With r2SCAN+rVV10, we obtain for Cu(111) on MoSi2(001) (molybdenum disilicide structure) an interfacial work of separation of 3.58 J/m2, a Wad (capped at 2γ_metal) of 3.58 J/m2, a θc of 22 degrees and a vertical distance across the interface of 1.75 Å.

With r2SCAN+rVV10, we obtain for CuAl2(110) (I4/mcm)/CsBr(110) (Pm-3m) (remark: this method failed a lab check: work of separation) an interfacial work of separation of 0.44 J/m2.

Calculations on P21/m TiS3(001) on I-43d Bi4Ge3O12(100) with r2SCAN+rVV10 yield an interfacial work of separation of 0.03 J/m2, a minimum distance across the interface d_min of 1.60 Å and a dipole potential step across the interface of 0.21 eV.

Calculations on SiB3(100) (Imma)/YNiSb(100) (F-43m) with r2SCAN+rVV10 yield an interfacial work of separation of 2.73 J/m2, a minimum distance across the interface d_min of 2.25 Å and a dipole potential step across the interface of 1.52 eV.

With r2SCAN+rVV10, we obtain for Fm-3m Rh(110) on F-43m HoAuSn(110) (remark: this method failed a lab check: work of separation) an interfacial work of separation of 3.89 J/m2.

Calculations on TiAl(101) on Y2SiO5(001) (X2 oxyorthosilicate structure) with r2SCAN+rVV10 (remark: this method failed its lab check) yield an interfacial work of separation of 1.19 J/m2, a Wad (capped at 2γ_metal) of 1.19 J/m2 and a θc of 115 degrees.

With r2SCAN+rVV10, we obtain for AcH2(111) (Fm-3m)/CaAgAs(10-10) (P-62m) (remark: this method failed a lab check: work of separation) an interfacial work of separation of 1.96 J/m2.

Calculations on Pmmn Cu3Sn(100) on Pmc21 ScAlN2(010) [wurtzite (10-10)] with r2SCAN+rVV10 (remark: this method failed a lab check: work of separation) yield an interfacial work of separation of 1.79 J/m2.

With r2SCAN+rVV10, we obtain for Ni3Se2(10-11) (R32)/CdTe(100) (F-43m) (remark: this method failed a lab check: work of separation) an interfacial work of separation of 0.46 J/m2.

With r2SCAN+rVV10, we obtain for Mo3B2(100) (P4/mbm)/Bi(01-12) (R-3m) an interfacial work of separation of 2.52 J/m2, a minimum distance across the interface d_min of 2.54 Å and a Φ(Mo3B2) − Φ(Bi) of -0.30 eV.

With r2SCAN+rVV10, we obtain for bilayer TiNbTe4 (remark: this method failed a lab check: work of separation) a work of adhesion of 0.367 J/m2.

With r2SCAN+rVV10, we obtain for the Rh(111)/MnP-structured NiGe(011) interface (remark: this method failed its lab check) an interfacial work of separation of 3.31 J/m2, a Wad (capped at 2γ_metal) of 3.31 J/m2 and a θc of 76 degrees.

With r2SCAN+rVV10, we obtain for the CuPd(110)/wurtzite-structured AlN(10−10) interface (remark: this method failed its lab check) an interfacial work of separation of 2.47 J/m2, a Wad (capped at 2γ_metal) of 2.47 J/m2 and a θc of 75 degrees.

With r2SCAN+rVV10, we obtain for PaAs2(001) (P4/nmm)/Cu2GeTe3(010) (Imm2) an interfacial work of separation of 0.65 J/m2, a minimum distance across the interface d_min of 2.37 Å and a Φ(PaAs2) − Φ(Cu2GeTe3) of 0.03 eV.

Calculations on the Re(0001)/K-terminated cubic perovskite-structured KMgF3(001) interface with r2SCAN+rVV10 (remark: this method failed a lab check: a work of adhesion's change between two substrates) yield an interfacial work of separation of 0.34 J/m2, a Wad (capped at 2γ_metal) of 0.34 J/m2 and a θc of 153 degrees.

Calculations on W(100) (Pm-3n)/FeNi3(100) (Pm-3m) with r2SCAN+rVV10 yield an interfacial work of separation of 5.99 J/m2, a minimum distance across the interface d_min of 2.40 Å and a Φ(W) − Φ(FeNi3) of 0.43 eV.